Simulation summary

A-type Y2O3 [P-3m1], (0001) surface, 17.3 Å film; HSE06@PBE; calculated direct gap E$_g$,dir: 5.961 eV; vs measured: bulk Y2O3 (Ia-3): band gap = 5.6 eV (approximate value)
rhombohedral WS$_2$, freestanding sheet, 3 layers; rev-vdW-DF2; hole effective mass (harmonic mean over directions): 0.804 mₑ
GeSb2Se2Te2 [R3m], sheet, 1 layer; DFT-r2SCAN (remark: doubtful); E$_{vac}$ − E$_{CBM}$: 4.50 eV
monoclinic Al5 Ga1 N6 [Cm, monoclinic], neutral native aluminum interstitial, 36-atom cell, from the pure elements; PW91 (remark: doubtful: it includes the strain energy of another functional's geometry); formation enthalpy: 8.34 eV
Fe3Al [Fm-3m], Si substituting for Al, 1 in 8; DFT-PBEsol; unit cell dimension a: 5.645 Å; avg. dopant–NN distance (8 neighbors): 2.393 Å; relative variation of the volume per atom: -0.798 %
cubic Ag1 Li4 Na3 S4 [P$\bar{4}$3m, cubic]; PET-OMAD-S (machine-learned potential); formation energy from the elements: -1.02 eV atom⁻¹
tetragonal As2 Co1 Ni1 Sr1 (100) [I$\bar{4}$m2, tetragonal], 6.0 Å film; DFT-PBE; specific surface energy: 0.88 J m⁻²
MoAlB MAB phase (001) [Cmcm, orthorhombic], 9.3 Å film; DFT-PBE (remark: doubtful: it includes the strain energy of another functional's geometry); specific surface energy: 2.75 J m⁻²